Simulation summary

DFT-r2SCAN predicts that the nitrogen recoil atom in BN (space group F4̄3m, No. 216) (E_recoil = 29.7 eV, single run, T = 0 K, N = 184 atoms, CN = 4 (B), PKA direction [0.17 -1 0.01], 48° off the PKA→B bond vector, impact parameter b = 0.6 Å to N 3.6 Å ahead) (remark: not checked against measurements) has a highest potential energy of any trajectory frame, referenced to the ideal crystal of 25.92 eV.